DFT results

* amorphous SiO2 with 4.1 OH per nm², reaction O-H* + Hf(NMe2)4 → O-Hf(NMe2)3* + HNMe2 (Hf(NMe2)4 = tetrakis(dimethylamido)hafnium) at a full inhibitor layer of trimethoxy(phenyl)silane (bound by SiPh(OMe)3 + H* → SiC8H11O2* + CH4O; 2.1 per nm²), less one molecule per cell,, 1.45 nm² cell, gas at 10 Pa: transition-state theory on r2SCAN+rVV10 (remark: not checked against measurements; one patch of a glass that a learned potential made; the reference layer relaxed to a lower form; the slab has a lower form; with estimated vibrations) −k_B d ln k_des/d(1/T) of the gaseous product at 250 °C 0.66 eV, log10 of the prefactor of desorption of the gaseous product in s⁻¹ at 250 °C 16.0, log10 of the first-order rate constant for desorption of the gaseous product in s⁻¹ at 250 °C 9.6
* amorphous Al2O3 surface with an OH density of 7.2 nm⁻², reaction OH* + BuNH2 → C4H10N* + H2O (BuNH2 = butylamine), 1.11 nm² supercell, gas pressure 10 Pa: transition-state theory on optB88-vdW//r2SCAN+rVV10 (remark: not checked against measurements; one patch of a glass that a learned potential made; the slab has a lower form) −k_B d ln k_des/d(1/T) of the gaseous product at 250 °C 0.67 eV, log10 of the first-order rate constant for desorption of the gaseous product in s⁻¹ at 250 °C 10.1
* amorphous HfO2 surface with an OH density of 6.7 nm⁻², reaction [C4H9S]* + HfCp2Cl2 → Cl* + [C4H9S]Hf(C5H5)2Cl (HfCp2Cl2 = dichlorobis(cyclopentadienyl)hafnium) at a full inhibitor layer of butanethiol (bound by BuSH + OH* → C4H9S* + H2O; 3.3 per nm²), 1.19 nm² supercell, gas pressure 10 Pa: transition-state theory on optB88-vdW//r2SCAN+rVV10 (remark: not checked against measurements; one patch of a glass that a learned potential made; the separated products may be too high; with estimated vibrations) −k_B d ln k_des/d(1/T) of the gaseous product at 250 °C 1.15 eV, log10 of the first-order rate constant for desorption of the gaseous product in s⁻¹ at 250 °C 9.5
* amorphous Si3N4 with 4.3×10¹⁴ cm⁻² NH2 and 4.3×10¹⁴ cm⁻² NH, reaction NH2* + BuSH → SBu* + NH3 (BuSH = butanethiol), 1.16 nm² supercell, gas pressure 10 Pa: transition-state theory on rev-vdW-DF2//r2SCAN+rVV10 (remark: not checked against measurements; its edge-sharing tetrahedra may be unusually reactive; one patch of a glass that a learned potential made; the slab has a lower form) −k_B d ln k_des/d(1/T) of the gaseous product at 250 °C 0.40 eV, log10 of the first-order rate constant for desorption of the gaseous product in s⁻¹ at 250 °C 11.0